According to r²SCAN, La2Cu2O2SeS [P4mm] has a volume of 17.5 Å³ per atom. According to HSE, HoCuGe [P63/mmc] has a undoped Seebeck coefficient (300 K) of -12 μV/K, a undoped Seebeck coefficient (600 K) of -23 μV/K and a undoped Seebeck coefficient (900 K) of -30 μV/K. At the r2SCAN with spin–orbit coupling level, holes in tetragonal Sr<sub>2</sub>PdTiO<sub>6</sub> [I4/m, No. 87] (remark: The undoped crystal's own electrons and holes change the coefficient by 10 μV/K or more up to 10¹⁸ per cm³ at 600 K and up to 10¹⁹ at 900 K, and the second set's often at heavier doping and lower temperature too. Those values, of which some even have their sign reversed, hang on the gap, and on giving electrons and holes the same relaxation time. r2SCAN usually makes a gap too narrow. HSE06 gives these bands a gap of 2.27 eV) shows a Seebeck coefficient at 600 K (doping 1e+18 per cm³) of 823 μV/K, a Seebeck coefficient at 600 K (doping 1e+19 per cm³) of 636 μV/K, a Seebeck coefficient at 600 K (doping 1e+20 per cm³) of 438 μV/K and a Seebeck coefficient at 600 K (doping 1e+21 per cm³) of 245 μV/K. At the HSE06 with spin–orbit coupling level, holes in BaNi2P4 [Immm] shows a highest power factor over relaxation time (300 K) of 1.1 ×10¹⁰ W/(m K² s), a highest power factor over relaxation time (600 K) of 4.2 ×10¹⁰ W/(m K² s) and a highest power factor over relaxation time (900 K) of 8.9 ×10¹⁰ W/(m K² s). According to r²SCAN, RbCd(CO3)F [P-6c2] has a powder d of 1.90 pm/V, a largest d with pump and harmonic polarised alike of 2.75 pm/V and a Miller ratio of 0.504 pm/V. At the r²SCAN level, Zn2VN3 [Cmc21] (at 300 K) shows a lattice thermal conductivity of 28 W/(m K), an isotopically pure lattice thermal conductivity of 29 W/(m K), a lattice thermal conductivity in 100 nm grains of 9.2 W/(m K), a lattice thermal diffusivity of 10 mm²/s, an isochoric heat capacity of 2.67 MJ/(m³ K) and a heat capacity weighted anharmonic linewidth percent of frequency of 1.3. According to r2SCAN with spin–orbit coupling, holes in monoclinic RhAsP [P2<sub>1</sub>/c, No. 14] (remark: The undoped crystal's own electrons and holes change the coefficient by 10 μV/K or more up to 10¹⁸ per cm³ at 600 K and up to 10¹⁹ at 900 K, and the second set's often at heavier doping and lower temperature too. Those values hang on the gap, and on giving electrons and holes the same relaxation time. r2SCAN usually makes a gap too narrow. HSE06 gives these bands a gap of 0.87 eV) has a highest power factor over relaxation time (with a coefficient of at least 100 microvolt per K, 300 K) of 11 ×10¹⁰ W/(m K² s). At the r2SCAN+U and HSE06 level, perovskite HoVO<sub>3</sub> shows a highest polar longitudinal frequency of 740 cm-1.